| Formula | Case | Functional | Remark | Enthalpy change from the free reactants at 298 K [kJ mol⁻¹] |
|---|---|---|---|---|
| product complex of the gas-phase protolysis Hf(N(CH3)2)3Cp + N2H4 → Hf(N(CH3)2)2(NH2NH)Cp + HN(CH3)2 | spin singlet | ωB97M-V//ωB97X-D3(BJ) | not checked against measurements | -64.8 |
| product complex of the gas-phase ligand exchange Ti(N(CH3)2)2Cl2 + AlCl3 → Ti(N(CH3)2)Cl3 + Al(N(CH3)2)Cl2 | spin singlet | ωB97M-V//ωB97X-D3(BJ) | not checked against measurements | -153.1 |
| reactant complex (RC) of the protolysis Ta(NH2)2Br3(g) + NH3(g) → Ta(NH2)3Br2(g) + HBr(g) | spin singlet | r²SCAN-D4//ωB97X-D3(BJ) | not checked against measurements | -100.5 |
| post-reaction complex for the gas-phase ligand metathesis Mo(CH3)2F4 + Al(CH3)3 → Mo(CH3)3F3 + Al(CH3)2F | spin singlet | r²SCAN-D4//ωB97X-D3(BJ) | not checked against measurements | -191.5 |
| reactant complex of the gas-phase protolysis Sc(Me-amd)3 + N2H4 → Sc(Me-amd)2(NH2NH) + HMe-amd | singlet; HMe-amd: N,N'-dimethylacetamidine, Me-amd: N,N'-dimethylacetamidinate | PBE0-D3(BJ)//ωB97X-D3(BJ) | not checked against measurements | -55.3 |
| product-side complex in the gas-phase protolytic ligand exchange SiF3NH2 + NH3 → SiF2(NH2)2 + HF | spin singlet | PW6B95-D3(BJ)//ωB97X-D3(BJ) | not checked against measurements | 39.9 |
| gas-phase NiCl2···SiH2I2 adduct formed prior to ligand exchange to NiClI and SiH2ClI | triplet spin state | PW6B95-D3(BJ)//ωB97X-D3(BJ) | not checked against measurements | -54.9 |
| product complex of the gas-phase abstraction Pt(CH3)2(cod) + F → Pt(cyclo[CH2CH2CHCHCH2CHCHCH])(CH3)2 + HF | doublet; cod: 1,5-cyclooctadiene | r²SCAN-D4//ωB97X-D3(BJ) | not checked against measurements | -240.0 |